r²SCAN+rVV10 predicts that Y-doped wurtzite Al0.67Sc0.33N with Y on 4.17% of cation sites (fully relaxed, single Al30Sc16Y2N48 SQS) has an effective coordination number of Al of 4.0, a mean bond length of Al of 1.911 Å, an effective coordination number of Sc of 4.0, a mean bond length of Sc of 2.080 Å, an effective coordination number of Y of 4.2 and a mean bond length of Y of 2.218 Å. HSE06 on r²SCAN+rVV10 geometries gives Pca2₁ ZrO2 with 6.25% Sc on cation sites, compensated by vacancies on 1.56% of O sites (ε = -2% (biaxial), (001) film, Zr30Sc2O63 SQS supercell, uniform P reversal, spacer and polar layers trading places) a calculated band gap (at the transition state) of 5.3 eV. optB88-vdW//r²SCAN+rVV10 predicts that the reaction Cl* + Si2H6 → H* + SiH2(SiH3)Cl on silicon (100) surface, 2×1 dimer reconstruction, with one chlorine atom on each dimer atom (1.18 nm² supercell) (remark: not checked against measurements) has a reaction energy (from the separated reactants to the adsorbed products) of -0.09 eV, a reaction energy (from the separated reactants to the separated products) of 0.04 eV and a desorption energy of the gaseous product of 0.13 eV. rev-vdW-DF2 predicts that the Si2H6(a) + I(a) → SiH3SiH2(a) + HI(a) reaction on the Si-terminated (10-11) slab of hexagonal MoSi2 (remark: the surface itself rearranges) has a Si-H distance in the transition state (breaking bond) of 2.12 Å, a H-I distance in the transition state (forming bond) of 1.76 Å, a magnitude of the transition state's imaginary frequency (rigid slab) of 177 cm-1, a net Bader charge on the adsorbate in the transition state of -0.01 e and a zero-point correction to the forward barrier of -0.09 eV. PBEsol on rescaled r²SCAN geometries predicts that a suspended (10-10)-oriented film, 0.56 nm in thickness, of hexagonal molybdenum phosphide (MoP) [P-6m2] (asymmetric slab of 4 atomic layers, P-terminated top surface) (remark: not checked against measurements) has an excess energy over the bulk crystal (0 K) of 0.756 eV/atom and an excess energy per nominal surface area (0 K) of 2.39 J/m². ωB97M-V/SMD//B3LYP-D4 predicts that the aqueous cleavage of the Si-C bond of Si(OH)3-C≡CH (a cluster model of a low-k film, as made or after a plasma) by F⁻ (microsolvated by 3 extra waters, 1 mol/L etchant, associative route) (remark: this method missed its lab check; the change with temperature is unreliable; B3LYP-D4 and ωB97M-V disagree, so the saddle may be misplaced) has a Gibbs energy barrier at 80 °C (largest rise from the reactants or any minimum reached first) of 58.8 kJ/mol and a log10 of the Eyring rate per bond in s⁻¹ (80 °C, 1 mol/L of etchant) of 4.2. HSE06 predicts that a silicon vacancy in zircon-type ZrSiO4 (charge -3, spin 1/2, about Cs symmetry, nucleus: Zr with 8 O at 2.06 to 2.27 Å, 2.06 Å from the atom with the most spin) (remark: this charge is never the stable one) has a net spin on the atom (in its Voronoi cell) of -0.006 electrons, a net s spin on the atom (in its PAW sphere) of -0.001 electrons, a net p spin on the atom (in its PAW sphere) of 0.001 electrons, a net d spin on the atom (in its PAW sphere) of -0.006 electrons and a net f spin on the atom (in its PAW sphere) of 0.001 electrons. r²SCAN+rVV10 gives anatase TiO2 co-doped with 1 Pb substituting for Ti and 2 interstitial H per 8 formula units (most stable configuration found, fully relaxed cell) (remark: this method missed its lab check; these methods wrongly put other TiO2 phases below rutile) an energy relative to the rutile phase of -75.8 meV per formula unit. transition-state theory on HSE06-D3(BJ)//r²SCAN+rVV10 predicts that the etch step (*O)3Si(OH) + H2O(g) + H2O(g) → (*O)2Si(OH)2 + *OH + H2O(g) (H2O breaking the Si-O back bond, with a second H2O as the proton's relay) on noncrystalline SiO2 surface with 4.1 OH per 100 Å² (scission of the 1.64 Å bond at the Si with starting Si-O bonds of 1.60, 1.63, 1.64 and 1.64 Å, in-plane cell area 1.45 nm²) (remark: r2SCAN+rVV10 missed its lab check on barriers; a higher saddle may lie on the way; one patch of a glass that a learned potential made; one site of one small amorphous model; the surface is metastable, as it has a lower form) has a log10 of the rate constant of crossing the barrier in s⁻¹ (from the adsorbed state, 25 °C) of -13.9, a log10 of the rate constant of crossing the barrier in s⁻¹ (from the adsorbed state, 250 °C) of -3.2 and a log10 of the rate constant of crossing the barrier in s⁻¹ (from the adsorbed state, 600 °C) of 2.4. scalar-relativistic r²SCAN predicts that an isolated Ca⁰–Ta⁰ atom pair (lowest-energy state found, with respect to the isolated atoms) (remark: not checked against measurements; lacks spin-orbit coupling, which matters here) has an interaction energy (1 Å apart) of 140.2 eV, an interaction energy (1.1 Å apart) of 89.93 eV, an interaction energy (1.2 Å apart) of 58.51 eV, an interaction energy (1.3 Å apart) of 38.37 eV, an interaction energy (1.4 Å apart) of 25.01 eV and an interaction energy (1.5 Å apart) of 16.07 eV. r²SCAN ΔSCF on r²SCAN+rVV10 geometries predicts that an I atom (bonded to Hf) of intact adsorbed HfI4 on Mo(110), with half a layer of O in threefold hollows (2×1) (coverage 0.89 per nm²) (remark: its lab check passed, but had no case like this; a charge-transfer final state, so the main line may lie higher) has a core-level I 3d5/2 binding energy (from the Fermi level, calibrated to one measured line) of 619.28 eV. r²SCAN+rVV10 predicts that an MFM capacitor at 0 V (ferroelectric: tetragonal P4mm KNbO3 (001), both electrodes: Pt (001)) (17 cation planes thick, ending in KO, fcc Pt strained to fit the film, abrupt single-domain model) (remark: not checked against measurements) has an out-of-plane electric field in the film (negative if it opposes the polarization) of -2.7 MV/cm.